| crystal | system | functional | remark | result |
|---|---|---|---|---|
| beryllium- and titanium-codoped wurtzite AlN, with 25% and 25% of cation sites occupied, respectively | stress-free, one quasi-random Al24Be12Ti12N48 cell | r2SCAN+rVV10 | - | cell volume divided by the number of cation sites 20.16 Å³; ratio of lattice constants c/a 1.531; ⟨u⟩ 0.3940 |
| cation-deficient wurtzite Al0.75Sc0.25N with 2.08% of cation sites vacant to compensate O on 6.25% of anion sites | (0001) film at +2% biaxial strain, one quasi-random Al35Sc12N45O3 cell | r2SCAN+rVV10 | - | cell volume divided by the number of cation sites 22.90 Å³; ratio of lattice constants c/a 1.491; ⟨u⟩ 0.4022; mean biaxial stress (tension positive) 6.3 GPa |
| polar orthorhombic ZrO2 (space group Pca2_1) with compensating V_O on 1.56% of O sites and Y on 6.25% of cation sites, the dopants filling adjacent cation planes normal to the b axis in turn | stress-free, Zr30Y2O63 cell, uniform polarization reversal with the polar and spacer layers swapping roles | r2SCAN+rVV10 | - | transition-state cell volume normalized per cation site 34.27 Å³; theoretical energy band gap (at the transition state) 4.13 eV |
| wurtzite Al0.67Sc0.33N with Be on 2.08% of the cation sites and O on 2.08% of the anion sites | stress-free, one quasi-random Al31Sc16BeN47O cell, lowest unconstrained path found for polarization reversal in 48 formula units | r2SCAN+rVV10 | - | transition-state cell volume normalized per cation site 23.06 Å³; transition-state c/a ratio 1.498; theoretical energy band gap (at the transition state) 3.15 eV |
| wurtzite ZnO doped with La (4.17% of cation sites), charge-compensated by cation vacancies (2.08% of cation sites) | stress-free, one quasi-random Zn45La2O48 cell | r2SCAN+rVV10 | - | cell volume divided by the number of cation sites 23.74 Å³; ratio of lattice constants c/a 1.618; ⟨u⟩ 0.3785 |
| P42/nmc tetragonal HfO2:(V,N), V on 12.5% of cation sites, N on 6.25% of anion sites | stress-free, one quasi-random Hf28V4O60N4 cell | r2SCAN+rVV10 | the tetragonal cell is distorted, and is tetragonal only on average | cell volume divided by the number of cation sites 33.04 Å³ |
| polar orthorhombic ZrO2 (space group 29) with a cation-site Ti fraction of 25% | stress-free, one quasi-random Zr24Ti8O64 cell, lowest unconstrained path found for polarization reversal in 32 formula units | r2SCAN+rVV10 | - | transition-state cell volume normalized per cation site 34.87 Å³; theoretical energy band gap (at the transition state) 3.64 eV |
| polar orthorhombic Hf0.5Zr0.5O2 (space group 29) with a cation-site Ce fraction of 9.38% | stress-free, one quasi-random Zr15Hf14Ce3O64 cell | r2SCAN+rVV10 | - | cell volume divided by the number of cation sites 34.26 Å³; ⟨δ_polar⟩ of the anions from fluorite sites 0.272 Å |
| orthorhombic Pca2_1 Hf0.5Zr0.5O2:La (6.25% of cation sites) with compensating vacancies on 1.56% and additional uncompensated vacancies on 3.12% of the O sites | stress-free, one quasi-random Hf15Zr15La2O61 cell | r2SCAN+rVV10 | - | cell volume divided by the number of cation sites 33.97 Å³; ⟨δ_polar⟩ of the anions from fluorite sites 0.285 Å |
| lithium- and niobium-codoped wurtzite GaN, with 12.5% and 12.5% of cation sites occupied, respectively | stress-free, one quasi-random Ga36Li6Nb6N48 cell, uniform polarization reversal through the layered hexagonal structure | r2SCAN+rVV10 | - | transition-state cell volume normalized per cation site 22.68 Å³; transition-state c/a ratio 1.398; theoretical energy band gap (at the transition state) 0.37 eV |
| monoclinic P21/c ZrO2 with 3.12% cation-site Be doping and 1.56% of O sites vacant for charge compensation | clamped to the polar phase's (111) plane at 0% biaxial strain, in its own lowest orientation, one quasi-random Zr31BeO63 cell | r2SCAN+rVV10 | the monoclinic phase is strongly distorted | cell volume divided by the number of cation sites 35.39 Å³; mean biaxial stress (tension positive) 3.9 GPa |
| Al,Ga-codoped polar orthorhombic (Pca2_1) Hf0.5Zr0.5O2 with Al on 3.12% and Ga on 3.12% of the cation sites and compensating vacancies on 1.56% of the O sites | stress-free, one quasi-random Hf15Zr15AlGaO63 cell, uniform polarization reversal with oxygen crossing the cation planes, through Pbcm | r2SCAN+rVV10 | - | transition-state cell volume normalized per cation site 32.46 Å³; theoretical energy band gap (at the transition state) 3.89 eV |
| rock-salt AlN co-doped with 8.33 at.% Mg and 8.33 at.% Si (cation basis) | stress-free, one quasi-random Al40Mg4Si4N48 cell | r2SCAN+rVV10 | - | cell volume divided by the number of cation sites 16.49 Å³ |
| ZrO2 in the tetragonal P42/nmc phase with 9.38% titanium substitution on the cation sublattice | stress-free, one quasi-random Zr29Ti3O64 cell | r2SCAN+rVV10 | - | cell volume divided by the number of cation sites 33.47 Å³ |
| w-GaN:Sb with Sb at 4.17% of cation sites | stress-free, one quasi-random Ga46Sb2N48 cell | r2SCAN+rVV10 | - | cell volume divided by the number of cation sites 23.06 Å³; ratio of lattice constants c/a 1.635; ⟨u⟩ 0.3785 |
| wurtzite AlN with Zn on 4.17% of the cation sites and O on 4.17% of the anion sites | stress-free, one quasi-random Al46Zn2N46O2 cell | r2SCAN+rVV10 | - | cell volume divided by the number of cation sites 20.84 Å³; ratio of lattice constants c/a 1.603; ⟨u⟩ 0.3810 |
| Hf0.5Zr0.5O2 (polar orthorhombic Pca2₁) doped with Er on 6.25% of the cation sublattice and charge-balanced by vacancies on 1.56% of O sites | (001) film at 0% biaxial strain, one quasi-random Hf15Zr15Er2O63 cell | r2SCAN+rVV10 | - | cell volume divided by the number of cation sites 33.83 Å³; ⟨δ_polar⟩ of the anions from fluorite sites 0.272 Å; mean biaxial stress (tension positive) 0.0 GPa |
| w-Al0.75Sc0.25N:In with In at 2.08% of cation sites | stress-free, one quasi-random Al35Sc12InN48 cell | r2SCAN+rVV10 | - | cell volume divided by the number of cation sites 22.63 Å³; ratio of lattice constants c/a 1.558; ⟨u⟩ 0.3899 |
| La,W-codoped polar orthorhombic HfO2 (Pca2₁) with 12.5% La and 6.25% W on the cation sites | stress-free, one quasi-random Hf26La4W2O64 cell, uniform polarization reversal with the polar and spacer layers swapping roles | r2SCAN+rVV10 | another path to the same state is lower | transition-state cell volume normalized per cation site 36.30 Å³; theoretical energy band gap (at the transition state) 3.00 eV |
| monoclinic P21/c Hf0.5Zr0.5O2 with 6.25% cation-site Y doping and 1.56% of O sites vacant for charge compensation | clamped to the polar phase's (001) plane at +2% biaxial strain, in its own lowest orientation, one quasi-random Hf15Zr15Y2O63 cell | r2SCAN+rVV10 | - | cell volume divided by the number of cation sites 35.23 Å³; mean biaxial stress (tension positive) 0.0 GPa |
| tetragonal (P42/nmc) HfO2 with Zr on 75% of the cation sites, with the dopants filling adjacent cation planes in turn, normal to the polar phase's b axis | stress-free, Zr24Hf8O64 cell | r2SCAN+rVV10 | - | cell volume divided by the number of cation sites 33.42 Å³ |
| B-substituted AlN (layered hexagonal, no buckling allowed, 8.33 cation% B in total, packed plane by plane into adjoining basal planes) | stress-free, Al44B4N48 cell | r2SCAN+rVV10 | - | cell volume divided by the number of cation sites 19.08 Å³; ratio of lattice constants c/a 1.305 |
| zinc and tantalum co-doped zinc blende GaN, 8.33 at.% Zn and 4.17 at.% Ta on the cation sublattice | stress-free, one quasi-random Ga42Zn4Ta2N48 cell | r2SCAN+rVV10 | - | cell volume divided by the number of cation sites 23.00 Å³ |
| HfO2 (polar orthorhombic Pca2₁) doped with Sr on 3.12% of the cation sublattice and charge-balanced by vacancies on 1.56% of O sites | (111) film at 0% biaxial strain, one quasi-random Hf31SrO63 cell, lowest unconstrained path found for polarization reversal in 32 formula units | r2SCAN+rVV10 | - | transition-state cell volume normalized per cation site 33.74 Å³; theoretical energy band gap (at the transition state) 4.30 eV |